HISS+SOC gives Rh₅LuLaB₄ in Fmm2, #42 (remark: doubtful: it includes the strain energy of another functional's geometry) an energy of mixing from La2Rh5B4 and Lu2Rh5B4 in the Fmmm structure of 14.89 meV/atom.

HSEsol predicts that AlTi₄CNO in Imm2, #44 (remark: doubtful: it includes the strain energy of another functional's geometry) has an energy of mixing from Ti4AlC2O and Ti4AlN2O in the P-6m2 structure of -31.71 meV/atom.